When orthorhombic BiCdMgLi₂Sb (space group Pmm2) is calculated with r2SCANh, the calculated minimum direct energy gap is 1.229 eV.